Task: estimate the MS-PBEl result for In4AlP5 in Imm2.
Answer: mean electron effective mass 0.10 m_e

Q: What does r2SCAN-L give for Ag₃ScIn₂Te₆ in C2, monoclinic?
A: The mean electron effective mass is 0.28 m_e.